We ran LDA on Si(In) (site 3 of 7) in In₇NP₆ (space group No. 8) (1 in 21) and found that its calculated gap between filled and empty levels is 0.000 eV.

When a neutral Al-on-Fe antisite in Fe2AlGe (space group Pm-3m) (32-atom cell) is calculated with r2SCAN, the mean outward shift of the defect site's first shell of neighbours is 0.039 Å and the largest shift of a host atom is 0.117 Å.

We ran PBEsol on the (100) surface of Pd3Au2AgSn6 (space group C2/m) (13.2 Å film) and found that its work function is 4.40 eV.

When the (110) surface plane of FeN₄ (space group No. 2) (7.1 Å film) is calculated with r2SCAN, the work function is 5.28 eV.